Calculated properties

harmonic transition-state theory on rev-vdW-DF2 gives the reaction Ru(C6H6)(chd)* → Ru(C6H6)* + chd* on Ru(10-15) precovered with 11.8 H per nm² (1.69 nm² cell, chd: 1,3-cyclohexadiene) (remark: this method missed its lab check on clean surfaces' barriers; DFT didn't follow the whole path; may be too fast, as any rise to the separated fragments isn't counted) a log10 of the reaction probability per collision from the gas (300 °C, if the layer doesn't block it) of 0.0.